Computed values

Compound; System; Functional; Remark; Result
reaction Ru(CH2CHCHCH2)(PhEt)* → Ru(CH2CHCHCH2)* + PhEt* on Ru(0001) precovered with 10.1 H per nm²; 1.59 nm² cell, PhEt: ethylbenzene; harmonic transition-state theory on RPBE//rev-vdW-DF2; "the barrier may be far too high, as the path may not begin at the reactant's lowest pose; the search may have missed a lower arrangement of the layer; may be too fast, as any rise to the separated fragments isn't counted"; "log10 k_fwd (s⁻¹) at 200 °C 6.9; log10 k_fwd (s⁻¹) at 300 °C 8.0; log10 k_fwd (s⁻¹) at 400 °C 8.8; log10 of the reactive uptake coefficient at 300 °C, excluding site blocking by the layer -10.6"
ZnCl* → Zn* + Cl* on Mo(110); -; harmonic transition-state theory on RPBE//rev-vdW-DF2; -; "log10 k_fwd (s⁻¹) at 200 °C 12.1; log10 k_fwd (s⁻¹) at 300 °C 12.2; log10 k_fwd (s⁻¹) at 400 °C 12.3; log₁₀(k_−1/s⁻¹), reverse step, per site with θ = 1 for each reacting adsorbate, T = 300 °C 8.2"